compound, symmetry, system, experimental value, method, remark, result
SiGe3N4O2, P1, "neutral N vacancy (site 1 of 4), 30-atom cell", -, GGA-PBEsol, -, max. atomic spin moment m_s 0.252 μ_B
Co2NiSi6(10-10), P-3m1, film 6.5 angstroms in thickness, -, LDA, -, DOS near E_F (about ±0.2 eV) 0.500 states/eV per atom
Y2PCl3, P4/mmm, "substitutional Ge impurity at the P site, site fraction 1/4", -, r²SCAN, -, cell length a 5.582 Å; c 5.273 Å; average bond length at the dopant site (4 nearest neighbors) 2.920 Å; volume change per atom 1.438 %
Pt3Ni3Al2, Pmmm, under +2.4% of biaxial strain in the (001) plane, -, GGA-PBEsol, -, DOS near E_F (about ±0.4 eV) 0.818 states/eV per atom; spin polarization P close to the Fermi level -20.15 %; max. atomic spin moment m_s 0.281 μ_B
Mg3Au(0001), P63/mmc, film 4.3 angstroms in thickness, -, PET-OMAD-S (machine-learned potential), -, γ_surf 0.87 J/m^2
wurtzite magnesium telluride(10-10), P63mc, film 4.0 angstroms in thickness, "bulk MgTe (β, wurtzite, P63mc): band gap = 3.49 eV (direct)", r2SCAN+D4, -, calculated smallest valence-to-conduction band gap at the same k-point 3.517 eV
cubic tungstic oxide, -, -, WO3 (phase not stated): band gap = 2.6 eV (direct), LDA (VWN), -, calculated largest energy gap near the Fermi level 0.528 eV; calculated E_gap (HOMO-LUMO) 0.528 eV
CdPb3Se4, Pm-3m, -, -, GGA-PBE, -, "Hill shear modulus 25.46 GPa; modulus of elasticity (Hill average) 64.97 GPa; Poisson's ratio (Hill) 0.276; speed of sound (longitudinal, polycrystalline) 3.285 km/s; S-wave velocity of the polycrystalline material 1.827 km/s; Debye temperature from elastic constants 198.2 K"
Si2CGe(010), Cm, film 8.5 angstroms in thickness, -, GGA-PBEsol, doubtful: the gap is so narrow that the bands may be crossed or inverted, calculated smallest valence-to-conduction band gap at the same k-point 0.266 eV
ScSiGeNbO8, I-4m2, -, -, MACE-MPA-0+D3(BJ) (machine-learned potential), -, Hill shear modulus 78.46 GPa; modulus of elasticity (Hill average) 208.9 GPa; stiffness matrix element C11 350.0 GPa; stiffness matrix element C12 95.37 GPa; stiffness matrix element C13 141.3 GPa; stiffness matrix element C33 415.6 GPa
Li3Cl2Br, C2/m, "substitutional Te impurity at the Br site, site fraction 1/5", -, r²SCAN, -, M_tot per cell 0.999 μ_B; max. atomic spin moment m_s 0.430 μ_B
HfNb3C2N2, P-6m2, "substitutional S impurity at the N site, site fraction 1/8", -, r²SCAN, -, DOS near E_F (about ±0.4 eV) 0.362 states/eV per atom
WIrO4(100), Cmmm, film 6.6 angstroms in thickness, -, BLYP, -, DOS near E_F (about ±0.2 eV) 0.544 states/eV per atom
thortveitite-type indium germanate(110), -, film 10.6 angstroms in thickness, -, GGA-PBEsol, doubtful: it includes the strain energy of another functional's geometry, γ_surf 1.02 J/m^2
CsSbP2O8, P-3, "N substituting for O (4-fold site), 12.5% N", -, r²SCAN, -, M_tot per cell 1 μ_B
macedonite (lead titanium oxide), -, "neutral Pb monovacancy, 30-atom supercell, elemental reference states", -, GGA-PBE, doubtful: it includes the strain energy of another functional's geometry, formation enthalpy 3.59 eV
Bi2InSbS2Te4, -, "substitutional Mg impurity at the Bi site (site 2 of 2) in a sheet, site fraction 1/4", -, r2SCAN+rVV10, doubtful, M_tot per cell 0.925 μ_B
Mg5CdO6(100), C2/m, film 13.9 angstroms in thickness, -, HSE06@PBE, -, calculated smallest valence-to-conduction band gap at the same k-point 2.547 eV
RuRh, C2/m, "(001) surface, 4.6 Å film", -, GGA-PBE, -, DOS near E_F (about ±0.2 eV) 1.841 states/eV per atom
Be5CdO6, Cm, "neutral Be monovacancy (site 3 of 5), 36-atom supercell, elemental reference states", -, LDA, -, formation enthalpy 8.35 eV
LiAc4HgGe2, R-3m, "Zn substituting for Hg, 1 in 4", -, r²SCAN, -, cell length a 5.583 Å; c 27.39 Å; average bond length at the dopant site (8 nearest neighbors) 3.287 Å; volume change per atom -0.720 %
MgFeF4(100), Cmmm, film 13.3 angstroms in thickness, -, LDA, -, max. atomic spin moment m_s 3.396 μ_B
simple cubic germanium, -, "Bi at a substitutional site, site fraction 1/32", -, r²SCAN, -, substitution energy 0.67 eV
Rb2CaHfSe4, C2/m, -, -, PET-MAD-S 1.6 (machine-learned potential), -, bulk elastic modulus 40 GPa
Al3P2As(11-20), P3m1, film 3.9 angstroms in thickness, -, GGA-PBEsol, -, ionization potential 5.91 eV
magnesium metagermanate, -, "film, in (100) orientation,, thickness t ≈ 11 Å (ordered-cell indices), Te substitution at the outermost O sites", -, GGA-PBEsol, doubtful, DOS near E_F (about ±0.2 eV) 0.193 states/eV per atom
BaMg2Bi2, P-3m1, "substitutional La impurity at the Ba site, site fraction 1/6", -, GGA-PBE, doubtful, substitution energy 0.75 eV
NbSi3C4, P3m1, -, -, GFN1-xTB (tight binding), -, cell volume per atom 11.9 A^3/atom
inverse spinel magnesium gallate, Imma, "neutral Mg monovacancy, calculated in a cell of 28 atoms", -, GGA-PBEsol, -, average outward displacement of the defect's nearest neighbors 0.099 Å; maximum host-atom displacement Δr_max 0.131 Å
LaTaO4, C2/c, "(010) surface, 11.4 Å film", -, MACE-MPA-0+D3(BJ) (machine-learned potential), -, γ_surf 1.35 J/m^2
YVAl6(100), I4mm, film 4.0 angstroms in thickness, -, GGA-PBEsol, -, mean nearest-neighbor separation 2.685 Å; z_max − z_min of the slab's atomic positions 3.371 Å; minimum interatomic distance 2.573 Å
Ba2OS, R-3m, -, -, PBE+D3(BJ), -, cell volume per atom 26.4 A^3/atom